Computed values

transition-state theory on r²SCAN+rVV10 run on Ru(0001) (clean surface), HfCl4 adsorbed on a full inhibitor layer of 1-hexene (bound by BuCHCH2 → C6H11* + ½ H2; 4.4 per nm²), 1.57 nm² cell (remark: not checked against measurements; with estimated vibrations) finished: activation energy for molecular desorption from the Arrhenius equation at 250 °C = 0.39 eV, log10 A (s⁻¹), molecular desorption, 250 °C = 16.5, decadic logarithm of the molecular desorption rate constant in s⁻¹ at 150 °C = 11.7, decadic logarithm of the molecular desorption rate constant in s⁻¹ at 250 °C = 12.7
rev-vdW-DF2//r²SCAN+rVV10 run on bare TiN(100) slab, MoCl5 adsorbed on a full inhibitor layer of ethanethiol (bound by EtSH → C2H5S* + ½ H2; 5.0 per nm²), 1.78 nm² cell (remark: not checked against measurements; its electronic state is in doubt; the adsorbed precursor is ionized, so this holds only at about one per cell) finished: molecular adsorption energy (negative if bound) = -0.77 eV
HSE06-D3(BJ)//r²SCAN+rVV10 run on α-cristobalite SiO2(101) with 4.9 single silanols per nm², reaction O-H* + Ru(tmm)(CO)3 → O-Ru(CO)3(tmm·H)* (Ru(tmm)(CO)3 = tricarbonyl(trimethylenemethane)ruthenium) at a full inhibitor layer of (dimethylamino)trimethylsilane (bound by SiMe3(NMe2) + H* → SiC3H9* + C2H7N; 2.5 per nm²), 1.63 nm² cell (remark: not checked against measurements; from a constrained structure, not a true saddle) finished: E_TS relative to the separated reactants = 1.86 eV, activation energy from the adsorbed state = 2.38 eV, shift of the transition-state energy by the inhibitor, inhibited less uninhibited surface, each at its best site = 1.30 eV
transition-state theory on r²SCAN+rVV10 run on bare W(110), HfCl4 adsorbed on a full inhibitor layer of aniline (bound by aniline → C6H6N* + ½ H2; 2.7 per nm²), 1.48 nm² cell, gas at 10 Pa (remark: not checked against measurements; with estimated vibrations) finished: base-10 logarithm of the equilibrium fractional coverage of the intact adsorbate at 250 °C, without reactions = -7.4
transition-state theory on r²SCAN+rVV10 run on bare Cu(111), bis(ethylcyclopentadienyl)ruthenium adsorbed on a full inhibitor layer of thiophene (bound by thiophene → C4H3S* + ½ H2; 4.7 per nm²), less one molecule per cell,, 1.48 nm² cell, gas at 10 Pa (remark: not checked against measurements; with estimated vibrations) finished: base-10 logarithm of the equilibrium fractional coverage of the intact adsorbate at 250 °C, without reactions = -6.0
HSE06-D3(BJ)//r²SCAN+rVV10 run on clean amorphous HfO2, reaction Mo(PhEt)2 → Mo(PhEt)* + PhEt (Mo(PhEt)2 = bis(ethylbenzene)molybdenum), 1.19 nm² cell (remark: r2SCAN+rVV10 missed its lab check on barriers; a higher saddle may lie on the way; a lower path may exist; an unconfirmed saddle; one patch of a glass that a learned potential made) finished: E_TS relative to the separated reactants = 0.07 eV
r²SCAN+rVV10 run on amorphous Al2O3 (7.2 OH per nm²) after chemisorption of (ethylcyclopentadienyl)(dimethylpentadienyl)ruthenium as O-Ru(EtCp)* at O-H* sites with release of Hdmpd, reaction Ru(EtCp)* + H2 → RuH(EtCp)* + H* (with that H on an atom that held the fragment), 1.11 nm² cell (remark: not checked against measurements; one patch of a glass that a learned potential made; the slab has a lower form) finished: E_TS relative to the separated reactants = 0.61 eV, reaction energy with the products still adsorbed, referenced to the separated reactants = 0.09 eV
transition-state theory on rev-vdW-DF2//r²SCAN+rVV10 run on model native oxide of Mo: a-MoO3, 4.1 OH nm⁻², reaction O-H* + Ru(EtCp)2 → O-Ru(EtCp)* + EtCpH (Ru(EtCp)2 = bis(ethylcyclopentadienyl)ruthenium) at a full inhibitor layer of butanethiol (bound by BuSH + OH* → C4H9S* + H2O; 4.1 per nm²), less one molecule per cell,, 1.46 nm² cell, gas at 10 Pa (remark: not checked against measurements; a spectator ligand has slipped on or left its metal; from a constrained structure, not a true saddle; its electronic state is in doubt; one patch of a glass that a learned potential made; other bonds change too; with estimated vibrations) finished: log10 of the reverse rate constant in s⁻¹ at 250 °C = 9.0
optB88-vdW//r²SCAN+rVV10 run on Mo(110) (clean surface), reaction HfCp2Me2 → Hf(C5H5)2Me* + Me* (HfCp2Me2 = bis(cyclopentadienyl)dimethylhafnium), 1.12 nm² cell (remark: r2SCAN+rVV10 missed its lab check on barriers; a higher saddle may lie on the way; a lower path may exist; other bonds change too; the adsorbed molecule has a nearly broken bond) finished: activation energy from the adsorbed state = 0.00 eV
r²SCAN+rVV10 run on Co(0001) (clean surface), reaction Hf(NEtMe)4 → C12H31HfN4* + H* (by C-H scission; Hf(NEtMe)4 = tetrakis(ethylmethylamido)hafnium), 1.47 nm² cell (remark: not checked against measurements) finished: reaction energy with the products still adsorbed and the surface annealed, referenced to the separated reactants = -2.79 eV
rev-vdW-DF2//r²SCAN+rVV10 run on θ-TaN(0001) with every next-layer N site taken by NH, reaction N-H* + MoF6 → N-MoF5* + HF, 0.89 nm² cell (remark: r2SCAN+rVV10 missed its lab check on barriers; its electronic state is in doubt) finished: E_TS relative to the separated reactants = 0.18 eV
r²SCAN+rVV10 run on O-MoOCl3*-bearing hydroxylated monoclinic ZrO2(-111) (4.5 bridging OH per nm²), from O-H* + MoOCl4 → O-MoOCl3* + HCl, reaction MoOCl3* + H2 → MoHCl3(OH)*, 1.33 nm² cell finished: H–O separation at the saddle point for the bond that forms = 1.35 angstrom, Mo–H separation at the saddle point for the bond that forms = 1.88 angstrom, transition-state distance of the cleaved H-H bond = 0.91 angstrom, TS imaginary frequency (lower bound) = 1086 cm⁻¹
transition-state theory on optB88-vdW//r²SCAN+rVV10 run on model Ru native oxide: disordered RuO2 overlayer on Ru(0001), 3.8 OH per nm², reaction Ru(tmm)(CO)3 → Ru(tmm)(CO)2* + CO (Ru(tmm)(CO)3 = tricarbonyl(trimethylenemethane)ruthenium) at a full inhibitor layer of (dimethylamino)trimethylsilane (bound by SiMe3(NMe2) + H* → SiC3H9* + C2H7N; 2.5 per nm²), 1.57 nm² cell, gas at 10 Pa (remark: not checked against measurements; a surface atom is drawn up, over an unknown barrier; from a constrained structure, not a true saddle; its electronic state is in doubt; one patch of a glass that a learned potential made; the true top may be higher; with estimated vibrations) finished: log10 of net reaction events per site per second at 350 °C, disregarding competing reactions = -12.9
HSE06-D3(BJ)//r²SCAN+rVV10 run on amorphous WO3, OH coverage 4.1 nm⁻² (native WOx model), reaction O-H* + Mo(PhEt)2 → O-Mo(PhEt)(PhEt·H)* (Mo(PhEt)2 = bis(ethylbenzene)molybdenum), 1.46 nm² cell (remark: not checked against measurements; its electronic state is in doubt; one patch of a glass that a learned potential made; the path runs on past a lower product) finished: reaction energy with the products still adsorbed, referenced to the separated reactants = -1.10 eV